DFT results

ordered Sc7Zr0.5Ti0.5 (space group Amm2, No. 38)
functional: r2SCAN
plasma frequency: 1.80 eV
rms Fermi velocity: 1.87 ×10⁵ m/s
resistivity times mean free path: 31.2 ×10⁻¹⁶ Ω m²
lowest plasma frequency: 1.75 eV
highest plasma frequency: 1.82 eV
resistivity times mean free path along best axis: 29.0 ×10⁻¹⁶ Ω m²

CaLa6Se8 (space group Fm-3m, No. 225)
functional: r2SCAN+rVV10
plasma frequency: 3.79 eV
rms Fermi velocity: 7.16 ×10⁵ m/s
resistivity times mean free path: 25.0 ×10⁻¹⁶ Ω m²